DFT results

According to PBE, a neutral C vacancy in SnCSi6 (space group P-42m) (32-atom cell) has a mean outward shift of the defect site's first shell of neighbours of -0.009 Å and a largest shift of a host atom of 0.407 Å.

At the PBEsol level, the (110) surface of MoGeSi (space group I4mm) (4.6 Å film) shows a density of states within about 0.2 eV of the Fermi level of 0.747 states/eV per atom.